Calculated properties

With HSE06, we obtain for Al2SbAs [I-42d] a magnetic moment of 0.00 μ_B/atom.

With r2SCAN, we obtain for Ni3IrZn4 [P4/mmm] a mean atomic volume of 12.1 Å³ per atom.

With r2SCAN+U, we obtain for triclinic Ca₈Cr₃RhV₄O₂₄ [P-1, No. 2] (remark: the magnetic order is undecided) a site magnetic moment (max.) of 2.30 μ_B, a μ_0M of 0.08 T and an energy of the lowest non-ferromagnetic order relative to the ferromagnetic state of -23 meV per magnetic atom.

With r2SCAN, we obtain for hexagonal CoAl₆Si₂(10-11) [P-62m, No. 189] (non-spin-polarized) a surface energy of 1.15 J m⁻².

Calculations on orthorhombic RaHg [Cmcm, No. 63] with r2SCAN yield a logarithmic average phonon frequency ω_log in r2SCAN of 4.9 meV, a defect-free London length λ_L with the r2SCAN functional of 73 nm, a clean-limit coherence length (r2SCAN) of 1191 nm and a λ⟨ω²⟩ of 16 meV².

With r2SCAN, we obtain for cubic SnSi [F-43m, No. 216] a mass density of 4.48 g cm⁻³, an E_hull (compound itself excluded from the hull) of 149 meV atom⁻¹ and a cohesive energy per atom of 3.81 eV per atom.

With r2SCAN+rVV10, we obtain for LiSb2S4 [Fd-3m] a mass density of 3.88 g cm⁻³, an E_hull (compound itself excluded from the hull) of 84 meV atom⁻¹, a cohesive energy per atom of 3.27 eV per atom and a N(E_F) of 0.85 per eV per atom.

Calculations on cubic In₃GaSb₄ [P-43m, No. 215] with r2SCAN+rVV10 yield an a-axis lattice thermal conductivity at 300 K (r2SCAN, phonon BTE) of 11.78 W m-1 K-1, a κ_lat,b (300 K, BTE, r2SCAN) of 11.78 W m-1 K-1, a lattice thermal conductivity κ_L in the c direction at 300 K from the phonon BTE with the r2SCAN functional of 11.78 W m-1 K-1, a Λ at κ_cum/κ_L = 0.5 (r2SCAN phonon BTE, 300 K) of 192.2 nm, a directionally averaged lattice thermal conductivity κ_l at 300 K for a monoisotopic composition (Peierls–Boltzmann equation, r2SCAN) of 11.84 W m-1 K-1 and a four-phonon (4ph) share of scattering among the phonons responsible for heat transport at 300 K from the Peierls–Boltzmann equation in r2SCAN of 19.9 %.